Simulation summary

## RuPd7 intermetallic (#225)
PBEsol+DMFT results
largest long-lived d-shell local moment in the paramagnetic state: 0.846 Bohr magnetons
largest instantaneous d-electron local moment: 1.832 Bohr magnetons

## MnAu8Cu2, (110) film, about 8 Å thick (on the ordered crystal's own axes), with Ag for the outermost Au
PBEsol+DMFT results
largest long-lived d-shell local moment in the paramagnetic state: 3.939 Bohr magnetons
largest instantaneous d-electron local moment: 4.010 Bohr magnetons

## MoGeSi (#129), (100) slab, slab thickness = 5.1 Å
PBEsol+DMFT results
largest long-lived d-shell local moment in the paramagnetic state: 0.212 Bohr magnetons
largest instantaneous d-electron local moment: 1.780 Bohr magnetons

## MnFePd2Ni4 (Pmm2), neutral Ni vacancy (site 1 of 4), 32-atom cell
PBEsol+DMFT results
largest long-lived d-shell local moment in the paramagnetic state: 3.833 Bohr magnetons
largest instantaneous d-electron local moment: 3.942 Bohr magnetons

## SrMn2C2 (strontium manganese carbide) (#139), (100) slab, slab thickness = 3.5 Å
PBEsol+DMFT results
largest long-lived d-shell local moment in the paramagnetic state: 1.261 Bohr magnetons
largest instantaneous d-electron local moment: 2.206 Bohr magnetons
quasiparticle mass renormalisation: 2.520

## Ba2LaRuO6 (barium lanthanum ruthenium oxide) (#148), Li-on-Ru substitution, 1-in-4 replacement
PBEsol+DMFT results
remark: not the ground state
largest long-lived d-shell local moment in the paramagnetic state: 2.241 Bohr magnetons
largest instantaneous d-electron local moment: 2.586 Bohr magnetons

## antiperovskite CuCo3N
PBEsol+DMFT results
largest long-lived d-shell local moment in the paramagnetic state: 0.803 Bohr magnetons
largest instantaneous d-electron local moment: 1.578 Bohr magnetons

## FeRhNi2 intermetallic (#123), Cu-on-Fe substitution, 12.5% Cu-doped
PBEsol+DMFT results
largest long-lived d-shell local moment in the paramagnetic state: 2.479 Bohr magnetons
largest instantaneous d-electron local moment: 2.744 Bohr magnetons

## CrSi4P4 (P1), S substituting for P (site 1 of 4), 1 in 16
PBEsol+DMFT results
largest long-lived d-shell local moment in the paramagnetic state: 2.183 Bohr magnetons
largest instantaneous d-electron local moment: 2.692 Bohr magnetons

## Pd4S (palladium sulfide) (#114)
PBEsol+DMFT results
largest long-lived d-shell local moment in the paramagnetic state: 0.033 Bohr magnetons
largest instantaneous d-electron local moment: 0.713 Bohr magnetons
quasiparticle mass renormalisation: 1.090

## Li8PtO6 (lithium platinum oxide) (#148), Mn-on-Li substitution (12-fold site), 12.5% Mn-doped
PBEsol+DMFT results
largest long-lived d-shell local moment in the paramagnetic state: 3.893 Bohr magnetons
largest instantaneous d-electron local moment: 3.976 Bohr magnetons

## Cr2CoGe (F-43m)
PBEsol+DMFT results
largest long-lived d-shell local moment in the paramagnetic state: 1.054 Bohr magnetons
largest instantaneous d-electron local moment: 2.166 Bohr magnetons
quasiparticle mass renormalisation: 1.871